Simulation summary

harmonic transition-state theory on r2SCAN+rVV10//rev-vdW-DF2 gives the reaction SiH3I* → SiH3* + I* on Co/Si-terminated CoSi2(110) (remark: the same calculation in rev-vdW-DF2 missed its lab check on barriers; it probably has a faster way to split) a log10 of the forward rate constant in s⁻¹ at 200 °C of 11.3, a log10 of the forward rate constant in s⁻¹ at 300 °C of 11.5, a log10 of the forward rate constant in s⁻¹ at 400 °C of 11.7, a log10 of the reverse rate constant in s⁻¹ at 300 °C, per site at unit coverages of 7.1 and a log10 of the reaction probability per gas-surface collision at 300 °C of 0.0.